Formula; Space group; Functional; Result
Ag7S2Se2; #8; r2SCAN; "shortest Ag–S bond length 2.49 angstrom; shortest Ag–Se bond length 2.60 angstrom"
Nb2ScZn6; #191; r2SCAN; "first-neighbor distance r(Zn–Zn) 2.42 angstrom; shortest Nb–Zn bond length 2.87 angstrom; shortest Sc–Zn bond length 2.90 angstrom"
Fe2NZr6; #14; r2SCAN; "shortest Zr–N bond length 2.24 angstrom; shortest Zr–Fe bond length 2.50 angstrom"
CoPuSn; #189; r2SCAN; "shortest Co–Sn bond length 2.66 angstrom; shortest Pu–Co bond length 2.94 angstrom"
CdS4SnTl2; #121; r2SCAN+rVV10; "shortest Sn–S bond length 2.42 angstrom; shortest Cd–S bond length 2.59 angstrom; shortest Tl–S bond length 3.28 angstrom"
MgNi5Sc4; #123; r2SCAN; "shortest Mg–Ni bond length 2.68 angstrom; shortest Sc–Ni bond length 2.68 angstrom"
CoHf3Zr; #65; r2SCAN; "shortest Hf–Co bond length 2.52 angstrom; shortest Hf–Zr bond length 3.19 angstrom"
HfSiV; #129; r2SCAN; "shortest V–Si bond length 2.54 angstrom; shortest Hf–Si bond length 2.70 angstrom"
CsLiMo3O10; #62; r2SCAN; "shortest Mo–O bond length 1.70 angstrom; shortest Li–O bond length 1.92 angstrom; shortest Cs–O bond length 3.05 angstrom"
InPd7Se2; #139; r2SCAN; "shortest Pd–Se bond length 2.55 angstrom; shortest Pd–In bond length 2.82 angstrom; first-neighbor distance r(Pd–Pd) 2.82 angstrom"
Nb21Ta8; #87; r2SCAN; "first-neighbor distance r(Nb–Nb) 2.85 angstrom; shortest Ta–Nb bond length 2.85 angstrom"
Al8Hf3Mo; #160; r2SCAN; "first-neighbor distance r(Al–Al) 2.58 angstrom; shortest Hf–Al bond length 2.99 angstrom; shortest Mo–Al bond length 3.02 angstrom"